Pb3Se2Te in P2/m, (110) surface, 11.4 Å film by PBEsol -> electron affinity 4.2 eV
cubic sodium chromium fluoride (NaCrF6) in Fm-3m by PBEsol -> spin polarisation near the Fermi level 99.52 %, largest spin moment on one atom 0.868 μB
ordered In0.875Ga0.125Se, point defect V(Se)× (site 1 of 4) in a sheet, calculated in a cell of 32 atoms by PBEsol (remark: doubtful) -> ionization energy 5.4 eV
trigonal magnesium zinc phosphide (MgZn2P2) in P-3m1 by PBEsol -> elastic Debye temperature 409.6 K
cubic Ta-W-Cr compound TaWCr2 in Fm-3m by r2SCAN -> lattice constant a 6.087 Å, density 13.80 g/cm³, mean distance to the nearest neighbour 2.636 Å, shortest distance between two atoms 2.636 Å
monoclinic OsBa2HO6 in Cm, point defect V(O)× (site 4 of 5), 30-atom supercell, elemental reference states by HSE06 (remark: not the ground state; doubtful: it includes the strain energy of another functional's geometry) -> formation energy 2.7 eV
hexagonal Nb2CN in P-6m2 by HSE06 -> density of states within about 0.4 eV of the Fermi level 0.331 states/eV per atom
monoclinic MnAt2 in C2/m, point defect Cu(i)×, 36-atom supercell, At-rich conditions by r2SCAN (remark: doubtful: it includes the strain energy of another functional's geometry) -> formation energy 2.6 eV
rhombohedral barium hafnium arsenide (BaHfAs2) in R-3m, (11-20) facet, 4.0 Å thick layer by r2SCAN -> surface energy 0.6 J/m2
tetragonal W-Rh-Al compound WRh3Al2 in P4/mmm, (110) facet, 12.1 Å thick layer by PBEsol -> surface energy 2.5 J/m2
TiNbVIr in F-43m, (110) surface, 13.1 Å film by HSE12s -> work function 4.5 eV
orthorhombic Zr-Co-Zn-Hg compound Zr3Co3Zn2Hg in Amm2 by MACE-MPA-0 (machine-learned potential) -> transverse speed of sound in a polycrystal 2.267 km/s, elastic Debye temperature 298.6 K
A15 W3Si by PET-OMat-S (machine-learned potential) -> shear modulus (Hill average) 151.1 GPa, Young's modulus (Hill average) 384.4 GPa, elastic constant C11 609.5 GPa, elastic constant C12 115.9 GPa, elastic constant C44 107.6 GPa, Poisson's ratio (Hill average) 0.272
hexagonal ruthenium boride (Ru2B3) in P63/mmc, point defect Br(B) (6-fold site), on 1 of 24 sublattice sites by r2SCAN -> substitution energy 7.3 eV
rhombohedral Sn2Pb2S3Se in R-3m by PBEsol -> formation energy -0.5 eV/atom
orthorhombic Hg5O4Br2 in Ibam, point defect Br(Hg)× (site 3 of 3), calculated in a cell of 44 atoms by HSE06 -> theoretical widest gap near the Fermi level 0.863 eV, theoretical gap between filled and empty levels 0.863 eV, net spin moment of the cell 1 μB, largest spin moment on one atom 0.282 μB
β-indium monoselenide, point defect Co(Se), x_Co = 25% by revTPSS (remark: doubtful) -> net spin moment of the cell 0.264 μB, largest spin moment on one atom 0.302 μB
cubic Ta-Ir compound Ta7Ir in Pm-3, point defect V(Ta)× (14-fold site), calculated in a cell of 32 atoms by PBEsol -> density of states within about 0.4 eV of the Fermi level 0.876 states/eV per atom
monoclinic magnesium cadmium zinc oxide (MgCdZn3O5) in Cm, point defect Cd(Zn)× (site 3 of 3), 30-atom supercell, elemental reference states by AM05 (remark: doubtful: it includes the strain energy of another functional's geometry) -> formation energy 1.1 eV
monoclinic strontium aluminum niobium oxide (SrAlNbO5) in C2/c, point defect V(Al)×, calculated in a cell of 32 atoms by r2SCAN -> largest spin moment on one atom 0.736 μB
HfMoGe in Pnma, (001) surface, 8.3 Å film by r2SCAN -> mean distance to the nearest neighbour 2.627 Å, distance between the film's outermost nuclei 6.640 Å, shortest distance between two atoms 2.550 Å
monoclinic PtTaSe3Te in Cm by HSE06+D3(BJ) -> theoretical band gap 0.0 eV
orthorhombic lanthanum platinum aluminum silicide (La2Pt4AlSi3) in C222, point defect Si(i)×, 30-atom supercell, elemental reference states by r2SCAN+SOC (remark: doubtful: it includes the strain energy of another functional's geometry) -> formation energy 1.7 eV
Rb2SiH5F in I4mm, (100) surface, 11.4 Å film by HSE06 -> theoretical smallest direct gap 3.639 eV
tetragonal Ta-Ti-Nb-Al compound TaTi2NbAl4 in I4/mmm by r2SCAN -> volume 16 Å³/atom
tetragonal silver indium diselenide, point defect Ti(In), on 1 of 8 sublattice sites by WC -> theoretical widest gap near the Fermi level 0.313 eV, theoretical gap between filled and empty levels 0.000 eV; vs lab value: undoped AgInSe2 (chalcopyrite, I-42d): band gap = 1.24 eV (direct)
alpha-PbO2-type germanium oxide, point defect Au(Ge), on 1 of 16 sublattice sites by r2SCAN -> net spin moment of the cell 1 μB, largest spin moment on one atom 0.410 μB
monoclinic Sr3Li4Si2N6 in C2/m by r2SCAN+D3(BJ)-ATM -> theoretical widest gap near the Fermi level 2.552 eV, theoretical gap between filled and empty levels 2.552 eV
monoclinic Cd3MgSeTe3 in Cm by HSE06 -> theoretical band gap 1.6 eV
La2Ti2O7 (lanthanum dititanate), (110)-oriented film, ca. 12 Å thick, in the ordered crystal's own setting, outermost O sites occupied by S by HSE06 -> electron affinity 2.8 eV
cubic W-Al compound WAl12 in Im-3, point defect Ir(W), on 1 of 4 sublattice sites by r2SCAN (remark: doubtful) -> density of states within about 0.4 eV of the Fermi level 0.272 states/eV per atom
SrCuNiP2 in I-4m2 by HSE06 -> density of states within about 0.2 eV of the Fermi level 0.237 states/eV per atom